compound	space group	functional	remark	electronic DOS in a window of about ±0.2 eV centered on the Fermi energy [states/eV per atom]	spin polarization P close to the Fermi level [%]
Co2NF	R3m, No. 160	PBE+U	doubtful	0.321	49.79